First-principles data

Formula	Symmetry	System	Theory	Mean H–Al distance (defect H to 3 Al neighbours) [Å]	net integrated spin magnetization [μ_B]
wurtzite AlN	P63mc	interstitial H, charge -1, C3v symmetry	DFT-r2SCAN	1.746	0